Na3Y2MnO6 (C2/m)
functional: r2SCAN+U
conduction-band effective mass along the [101] axis: 3.6 m0
effective mass of electrons along the crystallographic b axis: 4.6 m0
conduction-band effective mass along the [101̄] axis: 5.2 m0

CaCu₄Ga (P6̄m2)
functional: r2SCAN meta-GGA
computed electronic band gap: 0.00 eV

Ti₂InN (R3̄m)
functional: r2SCAN meta-GGA
E_form: -1.17 eV per atom

NiInZrSe₃ (Cmcm)
functional: r2SCAN meta-GGA
average net Bader charge per Ni atom: 0.25 e
average net Bader charge per In atom: 0.73 e
average net Bader charge per Zr atom: 1.92 e
average net Bader charge per Se atom: -0.97 e

C₂₀H₂₂Mo₂N₂O₈ (P1̄)
functional: r2SCAN+rVV10
second-order elastic constant C11: 18.6 GPa
second-order elastic constant C12: 12.5 GPa
second-order elastic constant C13: 10.3 GPa
second-order elastic constant C22: 25.3 GPa
second-order elastic constant C23: 9.3 GPa
second-order elastic constant C33: 21.6 GPa

Na₃PaHf₂S₆ (C2/m)
functional: r2SCAN meta-GGA
average volume per atom: 20.5 A^3/atom

RbNiNpS₃ (P2₁/m)
functional: HSE06 hybrid DFT
computed electronic band gap: 0.00 eV

Au₂Zn₄Sn (P4₂/mnm)
functional: r2SCAN meta-GGA
electron occupation of the 5d subshell per gold atom: 9.7
occupied Au 5d band center relative to the Fermi level: -5.14 eV
electron occupation of the 3d subshell per zinc atom: 10
occupied Zn 3d band center relative to the Fermi level: -7.61 eV
electron occupation of the 5s subshell per tin atom: 1.8
occupied Sn 5s band center relative to the Fermi level: -6.71 eV